Crystal & Space group & Functional & Remark & ΔH$_{f}$ [eV atom⁻¹] \\
\hline
Al$_{4}$Sc$_{2}$As$_{5}$Se & C2, No. 5 & r2SCAN & - & -0.7 \\
VTi$_{3}$ & Cmcm, No. 63 & r2SCAN & - & 0.1 \\
AlY & Cmcm, No. 63 & r2SCAN-L & doubtful: it includes the strain energy of another functional's geometry & -0.5 \\
Ba2OsRhO6 & R-3 & MACE-MPA-0 (machine-learned potential) & - & -1.8 \\
RuB & P$\bar{6}$m2, No. 187 & WC & doubtful: it includes the strain energy of another functional's geometry & -0.4 \\
BeHgS2 & R3m & r2SCAN+D4 & - & -0.6 \\
CaB$_{2}$N$_{3}$H$_{13}$ & P2$_{1}$/c, No. 14 & LDA & doubtful: it includes the strain energy of another functional's geometry & -0.7 \\
ordered CaAuP$_{0.5}$Sb$_{0.5}$ & P3m1, No. 156 & HSE06 & doubtful: it includes the strain energy of another functional's geometry & -0.9 \\
ordered Al$_{0.25}$Ga$_{0.75}$P$_{0.5}$As$_{0.5}$ & P$\bar{1}$, No. 2 & HSE06 & - & -0.3 \\
Ni$_{2}$PdPt$_{2}$Fe$_{5}$ & P4mm, No. 99 & PET-OMat-S (machine-learned potential) & - & -0.1 \\
GaSi3C3N & Pm & PBEsol & - & -0.4 \\
PbCdSn2SeS3 & Cm & LDA & - & -0.6 \\